First-principles data

Compound; Space group; Case; experiment; Theory; Calculated bandgap [eV]
ordered In0.5Al0.5Sb; R3m, #160; -; -; GW (G₀W₀@PBE); 0.99
Co2Sb3; R-3c, #167; -; -; HSE06 hybrid DFT; 0.00
Ni3Pb; Pm-3m, #221; -; -; PBEsol+DMFT; 0.00
InGaP2; P3m1; -1.5% biaxial strain in the (0001) plane; unstrained Ga0.5In0.5P (alloy, F-43m): band gap 1.9 eV (298 K, direct, random alloy (disordered Ga/In)); HSE06@PBE; 1.55